{"compound": "Co₁₂W₂NbTa", "space_group": "P3m1", "system": "neutral tantalum on the cobalt site (Ta_Co) (next to 8 Co, 1 Nb and 3 W), 48-atom supercell, referenced to the pure elements", "method": "DFT (r2SCAN)", "remark": "doubtful: the cells may be in different spin or electronic states, so their differences needn't come from the stated change", "formation energy [eV]": -0.01}
{"compound": "K2HSBr", "space_group": "P21/m", "system": "neutral S vacancy, 40-atom cell, from the pure elements", "method": "DFT (r2SCAN)", "formation energy [eV]": 2.42}
{"compound": "ordered CdSe₀.₂₅Te₀.₇₅", "space_group": "Pc", "system": "neutral vacancy on the cadmium sublattice (V_Cd) (site 1 of 4), 32-atom supercell, referenced to the pure elements", "method": "SevenNet-l3i5+D3(BJ) (machine-learned potential)", "formation energy [eV]": 1.54}
{"compound": "CoTeBr", "space_group": "Cm", "system": "neutral vacancy on the cobalt sublattice (V_Co), 36-atom supercell, referenced to the pure elements", "method": "rVV10", "remark": "doubtful: it relaxed to a cell whose proportions differ from the given one's by over 8%", "formation energy [eV]": 0.79}